Simulation summary

| formula | symmetry | case | functional | result |
|---|---|---|---|---|
| MgTi2O4 | Fd-3m, cubic | +2% biaxial strain in the (110) plane | PBEsol+DMFT | largest long-lived d-shell local moment in the paramagnetic state 0.618 μB; maximum instantaneous local moment of a d shell 1.404 μB; QP mass enhancement 1.888 |
| Sr2Li2CoO2S2 | I4/mmm, tetragonal | +0.75% uniaxial strain along [001] | PBEsol+DMFT | largest long-lived d-shell local moment in the paramagnetic state 2.802 μB; maximum instantaneous local moment of a d shell 2.848 μB |
| Ta2Ti2VN5 | P-6m2 | - | PBEsol+DMFT | largest long-lived d-shell local moment in the paramagnetic state 0.203 μB; maximum instantaneous local moment of a d shell 1.691 μB; QP mass enhancement 1.251 |
| NiIr7 | Fm-3m, cubic | - | PBEsol+DMFT | largest long-lived d-shell local moment in the paramagnetic state 0.334 μB; maximum instantaneous local moment of a d shell 1.050 μB; QP mass enhancement 1.193 |